{"formula": "AuGaS2", "sg": "R-3m", "case": "(11-20) surface, 7.2 Å film", "xc": "HSE06", "electron affinity (EA) [eV]": 3.6}
{"formula": "ZnGePAs", "sg": "Cc", "xc": "WC", "conduction-band effective mass [mₑ]": 0.05}
{"formula": "RuCu2Al6", "sg": "P-3m1", "case": "silver dopant on a copper site (Ag_Cu), 1 in 8", "xc": "WC", "remark": "doubtful: it includes the strain energy of another functional's geometry", "substitutional energy [eV]": 0.4}
{"formula": "Rb2ReCl6", "sg": "Fm-3m", "case": "(111) surface plane, 17.2 Å film", "xc": "PBEsol", "remark": "not the ground state", "surface energy γ [J/m2]": 0.1}
{"formula": "Ti3Rh2Pd", "sg": "P4/mmm", "case": "(101) surface plane, 11.2 Å film", "xc": "HSE06", "electron work function [eV]": 3.8}
{"formula": "CuAu3Li16", "sg": "I4/m", "xc": "MACE-MPA-0 (machine-learned potential)", "arithmetic mean of the Voigt and Reuss shear moduli [GPa]": 10.68, "VRH-averaged elastic modulus E [GPa]": 28.22, "elastic stiffness constant C11 [GPa]": 41.65, "elastic stiffness constant C12 [GPa]": 12.03, "elastic stiffness constant C13 [GPa]": 22.63, "elastic stiffness constant C33 [GPa]": 40.57}
{"formula": "NbMo2", "sg": "I4/mmm", "case": "(001) surface plane, 4.8 Å film", "xc": "HSE06", "electron work function [eV]": 3.5}
{"formula": "W2TiMoSe8", "sg": "Pmm2", "case": "bromine dopant on a selenium site (Br_Se) (next to 1 Mo and 2 W), 1 in 16", "xc": "r2SCAN+rVV10", "substitutional energy [eV]": 0.6}
{"formula": "ZnAlSbTe", "sg": "R3m", "case": "(11-20) surface plane, 8.7 Å film", "xc": "r2SCAN", "electron affinity (EA) [eV]": 3.7}
{"formula": "CoNi3Cu3", "sg": "R3m", "case": "(11-20) surface plane, 4.9 Å film", "xc": "PBEsol", "surface energy γ [J/m2]": 2.4}
{"formula": "Cu2Al3", "sg": "P-3m1", "xc": "vdW-DF-C09", "N(E) within ~0.4 eV of EF [states/eV per atom]": 0.269}
{"formula": "ordered In0.5Ga0.5Se", "sg": "P-6m2", "xc": "r2SCAN+D3(BJ)", "unit-cell edge length a [Å]": 3.883, "c [Å]": 33.03}
{"formula": "Mg3Y3AgCuZn", "sg": "P3", "case": "Sn substituting for Zn, 1 in 6", "xc": "LDA", "N(E) within ~0.4 eV of EF [states/eV per atom]": 0.807}
{"formula": "V2GaC", "sg": "R-3m", "case": "(11-20) surface plane, 8.7 Å film", "xc": "BLYP", "theoretical Eg [eV]": 0.0}
{"formula": "Ba2In5AlGa2", "sg": "P-4m2", "xc": "PET-OMAD-S (machine-learned potential)", "enthalpy of mixing ΔH_mix from the P-4m2 end members Ba2In5Al3 and Ba2In5Ga3 [meV atom⁻¹]": -5.473}
{"formula": "Rh3Sn", "sg": "P63/mmc", "case": "neutral rhodium-on-tin antisite (Rh_Sn), 24-atom cell, Sn-rich", "xc": "SCAN", "remark": "doubtful: it includes the strain energy of another functional's geometry", "E_f [eV]": 1.9}